We ran r2SCAN+rVV10 on interstitial Ru in ZnTe (space group F-43m) and found that its shortest Ru–Zn bond length, q = +2 is 2.76 Å, its shortest Ru–Zn bond length, q = 0 is 2.64 Å and its shortest Ru–Zn bond length, q = -2 is 2.43 Å.